NaLaTc2O6 [R32] by HSE06 => calculated band gap 2.63 eV
rhombohedral vanadium(III) chloride [R-3c, rhombohedral] by r2SCAN+rVV10 => E_form -1.63 eV per atom; vs experimental value: VCl3 (R-3): formation enthalpy -580.7 kJ/mol (298 K)
Na2In2SiS6 [I-42d] by r2SCAN+rVV10 => magnetic moment 0.00 μB/atom
tetragonal MnAgKCl6 [I-4, tetragonal] by r2SCAN+U => E_form -1.20 eV per atom
Gd8C3S6 [P-31m] by PBE => density ρ 6.72 g/cm³, energy above the convex hull of competing phases 100 meV per atom, crystal binding energy relative to isolated atoms 5.67 eV per atom
hexagonal Sn3Zr3Hf2 [P63/mcm, hexagonal] by r2SCAN => E_form -0.57 eV per atom
cubic Co3MnN [Pm-3m, cubic] by PBE => magnetic moment 1.58 μB/atom
L21 AlTiPd2 by r2SCAN => E_form -0.77 eV per atom
tetragonal SnIn2ZnN4 [P-42m, tetragonal] by r2SCAN => calculated band gap 0.08 eV
monoclinic CuLa2CsSe6 [C2/m, monoclinic] by HSE06 => calculated band gap 0.76 eV
triclinic lead pyrosulfate [P-1, triclinic] by r2SCAN+rVV10 => E_form -1.48 eV per atom
orthorhombic Co2BaOS2 [Pmmn, orthorhombic] by HSE06 => calculated min. direct gap 3.41 eV